| Compound | Space group | Case | Theory | Remark | Result |
|---|---|---|---|---|---|
| Ga2O3 | R-3c | corundum-type structure, in tension along [10-10], other stresses relaxed | RPBE | the same calculation in r2SCAN missed its lab check | ideal tensile strength (first maximum of the true stress) 11.3 GPa |
| Cu | Fm-3m | ordered alloy with Li on 1 of 16 Cu sites, neutral Cu15Li cell of symmetry Im-3m, in tension along [110], other stresses relaxed | RPBE | not checked against measurements; earlier instabilities weren't tested | ideal tensile strength (first maximum of the true stress) 4.15 GPa; nominal tensile strain at the stress maximum 7.5 %; solute-induced relative change in the host's ideal strength in tension -6.3 % |